First-principles data

At the HSE06+D3 level, monoclinic AsPN2F4 in Cm shows a density of 2.958 g/cm³, a mean distance to the nearest neighbour of 1.604 Å, a lattice constant a of 5.406 Å, a lattice constant b of 8.686 Å, a lattice constant c of 5.019 Å and a β of the conventional cell of 90.33 °.